Calculated properties

compound & symmetry & case & theory & combined contribution of all calcium atoms to the net spin magnetisation [electrons] & combined contribution of all gallium atoms to the net spin magnetisation [electrons] & combined contribution of all nitrogen atoms to the net spin magnetisation [electrons] \\
\hline
wurtzite GaN & P63mc & Ca on Ga's site, charge 0, spin 1/2, about Cs symmetry & DD-PBE0 on HSE06 geometries & 0.04 & -0.02 & 0.98 \\